* theta-Al$_{2}$O$_{3}$, silicon–silicon complex (Si$_{\mathrm{Al}}$–Si$_{\mathrm{Al}}$), charge -1, spin 1/2, on the Al site with 4 O at a mean 1.77 Å and the Al site with 6 O at a mean 1.93 Å, about Cs symmetry, nucleus: O with 1 Si at 1.70 Å and 2 Al at 1.82 to 1.88 Å, 1.7 Å from the atom with the most spin, mean of 2 alike: DD-PBE0 on HSE06 geometries (remark: this charge is never the stable one) ¹⁷O isotropic hyperfine coupling constant -98.3 MHz, A$_{dip}$(¹⁷O) (A∥ = A$_{iso}$ + 2A_dip) -11.9 MHz, ¹⁷O C$_{Q}$ 3.53 MHz, N↑ − N↓ in the atom's Voronoi cell 0.083 electrons